{"formula": "GeH4 on the bare rhodium (111) surface", "case": "coverage 1.01 per nm², reacted: split into GeH (on Rh) and 3 × H (on Rh), 3 Ge-H bonds opened", "xc": "r2SCAN+rVV10", "d_min(Ge_ads-Rh_surf) [angstrom]": 2.36, "d_min(H_ads-Rh_surf) [angstrom]": 1.77}